Calculated properties

When B on Al's site next to a vacancy of Al in wurtzite AlN [P63mc] (charge -2, spin 1/2, about C1 symmetry, nucleus: N with 1 B at 1.59 Å and 2 Al at 1.94 to 1.95 Å, with the most spin) is calculated with hybrid DFT (HSE06), the a_iso(¹⁴N) is 31.2 MHz, the nitrogen-14 anisotropic hyperfine parameter (A∥ − a)/2 is 38.7 MHz, the e²Qq/h (¹⁴N) is 4.64 MHz, the asymmetry parameter η is 0.48, the Voronoi spin population of the atom is 0.829 electrons and the net s-electron spin within the atom's projector augmented-wave sphere is 0.022 electrons.